First-principles data

With ωB97M-V//ωB97X-D3(BJ), we obtain for the gas-phase dissociation Ti(GeH3)(NMe2)3⁺ → Ti(GeH3)(NMe2)2⁺ + NMe2 (remark: not checked against measurements; a ground state's spin is unsure) a D(0 K) of 2.59 eV.